Simulation summary

[HSE06 (relaxed in HSE06)] a-Ga₂O₃ with interstitial O, site whose q = 0 relaxed structure is a peroxide, Ga–O distances 1.93 and 1.96 Å to one O and 2.03 and 2.12 Å to its partner, n-type limit with E_F at the CBM, ½O₂ reservoir (remark: a learned potential made the glass; not checked against measurements, and a related check on crystals missed; one site in one model): energy required to form the defect in charge state 0 = 1.30 eV, energy required to form the defect in charge state -2 = -2.28 eV
[rev-vdW-DF2] H2O adsorbed on Mo(110) precovered with 10.7 F per nm², 1.12 nm² cell (remark: this method missed its lab check on clean surfaces; the layer has a lower arrangement that the search missed): adsorbate binding energy (negative = attractive) = -0.97 eV, ΔΔE_ads vs. clean surface (positive = weaker binding) = -0.29 eV
[DD-PBE0 on HSE06 geometries] InGaZnO4 in P2/m, Al on Ga's site next to Zn on Ga's site, Ga and Zn ordered in rows, charge 0, spin 1/2, about Cs symmetry, nucleus: In with 6 O at 2.15 to 2.23 Å, 4.42 Å from the atom with the most spin, mean of 2 alike: Voronoi atomic spin population ρ = 0.000 electrons
[HSE06 on r2SCAN geometries] amorphous indium gallium zinc oxide with an atomic ratio of In:Ga:Zn = 3:2:1, Ga atom (neighbours O at 1.80, 1.80 and 1.87 Å; nearest metal In at 2.99 Å; 2.08 Å from the defect) at an O vacancy (charge +1; the missing O was bonded to 1 In and 2 Ga; nearest metals Ga at 1.8 Å, Ga at 2.1 Å, In at 2.6 Å, Ga at 3.3 Å and Zn at 3.6 Å) (remark: not checked against measurements; a learned potential made the glass; it may ionize in a larger cell; this method's Ga and In couplings were 30 to 70% too small in two measured radicals; the isotropic part lacks core polarization; this form is never the stable one in HSE06): isotropic hyperfine parameter for ⁶⁹Ga = 329 MHz, smallest-magnitude principal value of the ⁶⁹Ga hyperfine tensor = 309 MHz, intermediate-magnitude ⁶⁹Ga A-tensor principal component = 312 MHz, gallium-69 principal hyperfine parameter A of largest magnitude = 366 MHz
[HSE06 on r2SCAN geometries] amorphous indium gallium zinc oxide with an atomic ratio of In:Ga:Zn = 4:2:3, Ga atom (bonded to 5 O; 3.78 Å from the defect) at an O vacancy (charge 0; the missing O was bonded to 2 In and 1 Ga; nearest metals Ga at 1.6 Å, In at 1.8 Å, In at 1.9 Å, In at 3.1 Å and Ga at 3.3 Å) (remark: such values missed their lab check; a learned potential made the glass): quadrupole interaction constant C_Q of the ⁷¹Ga nucleus = -22.0 MHz
[rev-vdW-DF2] dissociation step *SiF₂CH₃ → *CH₃ + *SiF₂ on the (111) facet of Ir (remark: not checked against measurements): reaction energy with each species adsorbed separately = -0.30 eV
[r2SCAN+rVV10] Ru (0001), bare, reaction MoCl5 → MoCl4* + Cl* at a full inhibitor layer of pyridine (bound by pyridine → pyridine*; 2.5 per nm²), less one molecule per cell,, 1.57 nm² of surface per supercell: net Bader charge of the reacting Ru atom at the TS = 0.12 e, net Bader charge of the reacting Mo atom at the TS = 1.45 e, net Bader charge of the reacting Cl atom at the TS = -0.55 e
[ωB97M(2)//PBE0-D3(BJ)] gaseous HfI2: E_T − E_S = 29.6 kJ/mol
[CCSD(T)//ωB97X-D3(BJ)] the gas-phase dissociative electron attachment e⁻ + GaF2(NH2) → GaF(NH2)⁻ + F (remark: not checked against measurements): reaction threshold energy from thermochemistry at 0 K = 3.40 eV
[r2SCAN-D4//ωB97X-D3(BJ)] the gas-phase dissociative electron attachment e⁻ + SnF(NH2)3 → Sn(NH2)3⁻ + F (remark: not checked against measurements): reaction threshold energy from thermochemistry at 0 K = 3.02 eV
[scalar-relativistic Hartree-Fock] isolated neutral Co–Nb atom pair, state: lowest found, energy reference: free atoms (remark: not checked against measurements): V(r = 2 Å) = 2.670 eV
[r2SCAN+rVV10//rev-vdW-DF2] OH adsorbed on the Rh(111) surface with 1.9 preadsorbed acetylacetonate ligands per nm², 1.57 nm² cell, acac: acetylacetonate (remark: the same calculation in rev-vdW-DF2 missed its lab check on clean surfaces; the slab's lower magnetic state isn't used): formation energy ΔE_f with respect to gaseous H₂O and H₂ = -0.29 eV